Co4Al3Si (R3), +5.4% [1-100]/[0001] shear strain
functional: LDA
computed band gap: 0.00 eV

VNb7 (P4/mmm)
functional: HSE
computed band gap: 0.00 eV

RbK2P (Pm-3m)
functional: HSE12s
computed band gap: 0.00 eV

AgBiS2 (R-3m)
functional: AK13
computed band gap: 1.38 eV
measured: AgBiS2 (phase not stated): band gap = 0.9 eV (reflectivity)

Mo3S2Te4 (P3m1), 1.5 GPa
functional: sX-LDA
computed band gap: 0.00 eV

LuInCl2Br4 (C2)
functional: HSE06+D3
computed band gap: 4.05 eV

VMnCoGe (P4mm)
functional: GGA-PBEsol
computed band gap: 0.00 eV

Ni3Te4 (C2/m), 4.5 GPa
functional: r²SCAN
computed band gap: 0.00 eV